DFT results

- Cl-for-O substitution in amorphous Ga-Zn oxide with 1 Ga to every 5 Zn, E$_{F}$ = CBM, chemical-potential references ½Cl$_{2}$, ½O$_{2}$: r2SCAN meta-GGA (remark: a learned potential made the glass; not checked against measurements) formation energy standard deviation among defect sites, charge +1 0.67 eV
- an O vacancy holding one H in amorphous In-Hf-Zn oxide (In:Hf:Zn = 3:1:2), Fermi level at the conduction band minimum, against ½O2 and ½H2: r2SCAN meta-GGA (remark: a learned potential made the glass; not checked against measurements) formation energy standard deviation among defect sites, charge +1 0.26 eV
- an O vacancy in amorphous In-Ga oxide (In:Ga = 3:1), Fermi level at the conduction band minimum, against ½O2: HSE06 hybrid DFT (remark: a learned potential made the glass; not checked against measurements) formation energy standard deviation among defect sites, charge +2 0.52 eV